| formula | system | functional | remark | 50 eV total electron ionisation (EI) cross-section [Å²] | 70 eV total electron ionisation (EI) cross-section [Å²] | 100 eV total electron ionisation (EI) cross-section [Å²] | 200 eV total electron ionisation (EI) cross-section [Å²] | 500 eV total electron ionisation (EI) cross-section [Å²] | 1000 eV total electron ionisation (EI) cross-section [Å²] |
|---|---|---|---|---|---|---|---|---|---|
| gaseous Al(dmae) | name: (2-dimethylaminoethoxo)aluminium | binary-encounter-Bethe (BEB) theory on Hartree-Fock orbitals with an ωB97M-V threshold | not checked against measurements | 16.0 | 16.8 | 16.3 | 12.9 | 7.58 | 4.60 |